Computed values

[LDA on r²SCAN+rVV10 geometries] a free-standing (-101) film of 8 cation layers cut from monoclinic (P21/c) ZrO2, with 2 H2O taken up on each face per 35 Å² cell (remark: not checked against measurements): excess energy over the bulk monoclinic (P21/c) polymorph and free H2O molecules at 0 K = -8.7 meV per cation
[transition-state theory on rev-vdW-DF2//r²SCAN+rVV10] a-HfO2 (6.7 OH/nm²), tricarbonyl(trimethylenemethane)ruthenium adsorbed on a full inhibitor layer of (dimethylamino)trimethylsilane (bound by SiMe3(NMe2) + H* → SiC3H9* + C2H7N; 2.5 per nm²), less one molecule per cell,, 1.19 nm² slab cell, gas phase at 10 Pa (remark: not checked against measurements; one patch of a glass that a learned potential made; with estimated vibrations): log10 θ_eq of the intact molecule at 250 °C, neglecting reactions = -8.1
[DFT-HSE06] amorphous SiO2 capped with amorphous HfO2, O atom (bonded to 2 Si at 1.64 to 1.81 Å and 1 Hf at 2.21 Å; 2.2 Å from the defect's centre; 1.8 Å into the amorphous SiO2 from the interface) at interstitial H (charge -1; 0.9 Å into the amorphous SiO2 from the interface) in a stack (remark: one small model of the interface): IAO partial charge on O in the ground state = -0.85 e
[LAK on r²SCAN geometries] InGaZnO4 (amorphous, low density, 5.53 g/cm³), O atom (bonded to 2 Ga and 1 Zn at 1.86 to 1.90 Å), melt-quench model no. 6, without defects (remark: such values missed their lab check; a learned potential made the glass): ¹⁷O quadrupolar coupling constant C_Q = 4.45 MHz
[rev-vdW-DF2] Hf(NH3)I3* → Hf(NH2)(HI)I2* on Hf/N-terminated HfN(100) (remark: this method puts whole depositions too far uphill; the program warned about an electronic state): energy of reaction with all species adsorbed separately = 0.87 eV
[PBEsol ΔSCF on r²SCAN+rVV10 geometries] unpassivated silicon (100) in the p(2×2) tilted-dimer structure, C atom (in C9H17HfN2; bonded to 3 H and N; one of 4 alike) of the adsorbed product of the step HfCp(NMe2)3 → Hf(C5H5)(NMe2)2* + NMe2*, at a coverage of 0.85/nm² (remark: not checked against measurements; the product may have lower forms): C 1s BE shift with respect to C attached to 3 H and one N in the free CpHf(NMe2)3 molecule = -0.14 eV
[r²SCAN+rVV10] coherent, periodic multilayer of rock-salt-type MgO and BeO with layers parallel to (111), 1 and 1 cation planes in turn, stress-free, space group R32 (remark: not checked against measurements; the rock-salt cell is probably only metastable; the structure is a saddle, not a minimum): theoretical electronic band gap = 6.32 eV
[LDA on r²SCAN+rVV10 geometries] a free-standing (110) film of 4 cation layers cut from rutile (P42/mnm) TiO2, in-plane lattice relaxed, with areas as cut, bare (remark: not checked against measurements): γ_surf (mean of both faces) = 0.73 J/m2, abs. face-to-face vacuum-level offset = 0.00 eV
[ωB97M-V//PBE0-D3(BJ)] gas-phase reaction LaCl2(NMe2) → LaCl2 + NMe2 (remark: not checked against measurements): reaction enthalpy for bond cleavage at 298 K = 372.8 kJ mol⁻¹, reaction Gibbs energy, Δ_rG, at T = 298 K and p = 1 bar = 322 kJ mol⁻¹, reaction Gibbs energy, Δ_rG, at T = 500 K and p = 1 bar = 285 kJ mol⁻¹, reaction Gibbs energy, Δ_rG, at T = 700 K and p = 1 bar = 249 kJ mol⁻¹
[r²SCAN+SOC] Bi3 Sr1 (Pm-3m, no. 221), r2SCAN-relaxed structure (remark: without dispersion, so weakly bound layers or chains may lie too far apart): Sharvin conductance per unit area through the (001) plane = 0.455 ×10¹⁵ S/m², Sharvin conductance per unit area through the (110) plane = 0.457 ×10¹⁵ S/m², Sharvin conductance per unit area through the (111) plane = 0.468 ×10¹⁵ S/m²
[transition-state theory on ωB97M-V//PBE0-D3(BJ)] gas-phase reaction V(NMe2)4 → VH(NMe2)3 + MeN=CH2 (remark: not checked against measurements): log10 of the high-pressure-limit unimolecular rate constant k∞ in s⁻¹ at 200 °C = -9.3, log10 of the high-pressure-limit unimolecular rate constant k∞ in s⁻¹ at 300 °C = -5.3, log10 of the high-pressure-limit unimolecular rate constant k∞ in s⁻¹ at 400 °C = -2.4
[ωB97M-V//ωB97X-D3(BJ)] gas-phase O-loss channel [TaO2F]⁺ → [TaOF]⁺ + O (remark: not checked against measurements): fragmentation energy at 0 K = 4.34 eV
[transition-state theory on r²SCAN+rVV10] pristine Ru(0001), reaction [C4H9S]* + HfCp(OMe)3 → OMe* + [C4H9S]Hf(C5H5)(OMe)2 (HfCp(OMe)3 = (cyclopentadienyl)trimethoxohafnium) at a full inhibitor layer of butanethiol (bound by BuSH → C4H9S* + ½ H2; 5.7 per nm²), less one molecule per cell,, 1.57 nm² slab cell, gas phase at 10 Pa (remark: not checked against measurements; from a constrained structure, not a true saddle; the separated products may be too high; the true top may be higher; with estimated vibrations): log10 of the net turnover frequency in s⁻¹ at 150 °C, neglecting competing reactions = -29.8, log10 of the net turnover frequency in s⁻¹ at 250 °C, neglecting competing reactions = -25.3, log10 of the net turnover frequency in s⁻¹ at 350 °C, neglecting competing reactions = -22.2
[r²SCAN + Landauer transport] the Σ17 (410)[001] symmetric tilt grain boundary in rock-salt TiC (remark: this method missed its lab check on pure metals' clean boundaries; may not be converged): Sharvin-corrected specific resistance = 14.6 fΩ m², mean electron reflection probability = 82.0 %, specific Landauer conductance (per unit area) = 0.05597 ×10¹⁵ S/m²
[HSE06 on r²SCAN+rVV10 geometries] AbA BcB stacking state of parallel-aligned bilayer H-MoTe2, P_⊥ = 8 GPa, sites bottom → top, anions uppercase (remark: not checked against measurements): vacuum-aligned VBM at Γ (upper-side vacuum) = -4.514 eV, VBM weight on layer 1 from the bottom = 47 %, VBM weight on layer 2 from the bottom = 53 %, E_CBM(K) − E_vac (top side) = -3.961 eV, fraction of the CBM probability density in layer 1 from the bottom = 100 %, fraction of the CBM probability density in layer 2 from the bottom = 0.00 %
[DFT-r2SCAN] the Σ17 (223) twin boundary in B20 CoSi (remark: not checked against measurements; r2SCAN probably overstates its magnetism; a lower structure may exist): separation energy per unit area with respect to the crystal's relaxed free surfaces = 3.41 J/m2